| crystal | space group | case | method | remark | result |
|---|---|---|---|---|---|
| ordered Hf₀.₅Zr₀.₅O₂ | Pc, monoclinic | C-for-O substitution complexed with a La-for-Zr substitution, polar orthorhombic phase, Hf and Zr in alternate (001) planes, charge 0, spin 1/2, on the O site with 1 Hf and 2 Zr at a mean 2.11 Å, about C1 symmetry, nucleus: O with 1 C at 1.44 Å, 2 Hf at 2.28 to 2.37 Å and 2 Zr at 2.37 to 2.38 Å, 1.44 Å from the atom with the most spin | HSE06 | - | net p-electron spin within the atom's projector augmented-wave sphere 0.062 electrons |
| zinc-blende gallium phosphide | F4̄3m, cubic | N-for-P substitution complexed with a Si-for-Ga substitution, charge 0, spin 1/2, about Cs symmetry, nucleus: Ga with 4 P at 2.36 to 2.38 Å, 7.37 Å from the atom with the most spin, mean of 2 alike | PBEsol on HSE06 geometries | probably depends on the cell's size; the isotropic part lacks core polarization | ⁶⁹Ga isotropic hyperfine coupling 119 MHz; b(⁶⁹Ga) (axial hf term, A∥ = a + 2b) 2.46 MHz |
| titanium disilicide (TiSi₂) | Cmcm, orthorhombic | C49 structure, axes a < c < b, in shear on (010) along [001], other stresses relaxed | RPBE | - | Cauchy shear stress at 1.4% shear strain 1.61 GPa; Cauchy shear stress at 3.5% shear strain 3.99 GPa; Cauchy shear stress at 7% shear strain 7.78 GPa; Cauchy shear stress at 10.5% shear strain 11.1 GPa; Cauchy shear stress at 14% shear strain 13.3 GPa; Cauchy shear stress at 17.5% shear strain 14.4 GPa |
| subsurface F interstitial in CoAl(110) (Al/Co termination) | - | the most weakly bound atom of an adsorbed layer of 4.4 F atoms/nm² (3 per cell), with the others left on the surface, most stable site 2.15 to 4.3 Å deep | rev-vdW-DF2 | this method missed its lab check on pure metals; metastable, as a structure with a displaced host atom lies over 1 eV lower | energy with respect to surface-adsorbed F 4.48 eV |
| amorphous ternary oxide containing gallium and zinc in a mole ratio of 1 to 5 | - | O atom (bonded to 1 Ga and 2 Zn; 3.47 Å from the defect) at an O vacancy (charge +2; the missing O was bonded to 4 Zn; nearest metals Zn at 2.1 Å, Zn at 2.6 Å, Zn at 2.7 Å, Zn at 2.8 Å and Zn at 3.4 Å) | r2SCAN | not checked against measurements; a learned potential made the glass; without the cell's charged background, about 0.2 eV higher per unit of positive charge; with the core hole its sign may differ | ΔEB(O 1s, initial state) with respect to the pristine-film O average -0.18 eV; O 1s binding energy shift in the initial-state approximation, relative to the same atom without the defect 0.04 eV |
| O grain-boundary diffusion in fcc Ir along the Σ5 (310)[001] symmetric tilt boundary | - | - | r2SCAN | this method missed its lab check | segregation energy relative to the most stable site in bulk Ir (negative = favourable) -1.50 eV |
| initially clean W(110) carrying 14.2 O per square nanometre | - | one impact of a neutral 15 eV Ar atom, incident along the normal, on a line that passes 1.43 Å from O 1.2 Å above the top and 1.75 Å from O 1.2 Å above the top, slab at 0 K, at the moment of the greatest force on the projectile | RPBE on r2SCAN geometries | not checked against measurements; one trajectory, not a mean | system potential energy measured from that of the unperturbed target and the free projectile 12.60 eV |
| O vacancy plus Cl close to the interface between Al₂O₃ and the cation-terminated (001) face of In₀.₅Ga₀.₅As | - | 0.1 Å into the In0.5Ga0.5As from interface 1, the upper cation-terminated (001) face of In0.5Ga0.5As against Al2O3 | TASK | one site in one model; a metastable level in HSE06; includes a wider rearrangement of the stack; its depth differs with its charge; the same calculation in HSE06 missed its lab check | Fermi level position above the In₀.₅Ga₀.₅As VBM where the stable charge state changes between +1 and 0 0.70 eV |
| bulk CdTe (F-43m) in which 3.12% of the tellurium sites are occupied by phosphorus (impurity density 4.5×10²⁰ cm⁻³) | - | periodic array of neutral dopants, at the undoped r2SCAN+rVV10 lattice, no spin-orbit coupling | TASK on r2SCAN geometries | not checked against measurements | Fermi level position below the valence band maximum of the undoped host at the same hole concentration with a jellium background 0.127 eV |
| amorphous Ni₅₅W₄₅ with one W atom replaced by Y | - | mean over sites | r2SCAN | a learned potential made the glass | net atomic charge of Y from Bader analysis 1.50 e; atomic volume of Y from Bader analysis 13.1 Å^3; on-site magnetic moment of Y 0 μ_B; distance from Y to its nearest neighbor 2.59 Å |
| ferroelectric orthorhombic hafnium oxide | - | Y-for-Hf substitution, charge +1, spin 1, about C1 symmetry, nucleus: Y with 7 O at 2.14 to 2.41 Å, part of the defect, 4.63 Å from the atom with the most spin | DD-PBE0 on HSE06 geometries | a lower, rearranged state exists; the defect's images may have set the spin's place; the electron may be partly the host's own; the isotropic part lacks core polarization | isotropic part of the ⁸⁹Y hyperfine tensor -1.03 MHz; axial component b of the ⁸⁹Y hyperfine tensor (where A∥ = a + 2b) -0.66 MHz |
| (100) silicon with a 2×1 dimer reconstruction and every dimer atom singly Cl-terminated | - | etch step (*Si)2(*SiCl)CCl + HCl(g) → (*Si)2CHCl + *SiCl2 (HCl breaking the C-Si dimer bond; C in place of the reacting Si atom), 1.18 nm² cell | r2SCAN+rVV10 | - | d(C–H) of the new bond in the product 1.09 Å; d(Si–Cl) of the new bond in the product 2.08 Å |
| V_Si near the Si₂N₂O/Si(001) interface | - | 7.8 Å into the Si from interface 1, at a site bonded to 4 Si, Fermi level at the VBM of Si, against Si | HSE06 | one site in one model; a nearby site is lower; a lower state of another sort isn't counted; not checked against measurements | E^f (q = +2) 3.97 eV; E^f (q = +1) 3.87 eV; E^f (q = 0) 3.92 eV; E^f (q = -1) 4.68 eV; E^f (q = -2) 5.67 eV |
| gaseous AsOBr3 | - | name: tribromooxoarsenic | G0W0@ωB97X-D3(BJ)//ωB97X-D3(BJ) | not checked against measurements | binding energy of occupied level 9 counted down from the HOMO, degenerate levels counted once 25.1 eV; binding energy of occupied level 10 counted down from the HOMO, degenerate levels counted once 26.1 eV; binding energy of occupied level 11 counted down from the HOMO, degenerate levels counted once 29.9 eV |
| wurtzite GaN | P63mc | Mn on Ga's site next to O on N's site, charge 0, spin 5/2, about Cs symmetry, nucleus: Ga with 4 N at 1.91 to 1.97 Å, 3.19 Å from the atom with the most spin, mean of 2 alike | HSE06 | the isotropic part lacks core polarization | principal value of A(⁶⁹Ga) closest to zero 8.28 MHz; intermediate-magnitude principal value of the ⁶⁹Ga hyperfine tensor 8.99 MHz; ⁶⁹Ga principal hyperfine coupling constant (largest in magnitude) 10.7 MHz |
| rhenium (Re) | P6₃/mmc, hexagonal | free-standing (101̄0) nanofilm (thickness 0.48 nm), 4 atomic layers, both faces Re-terminated and cut 0.80 Å above the next layer | r2SCAN | this method missed its lab check on elements' work functions | Φ 4.64 eV |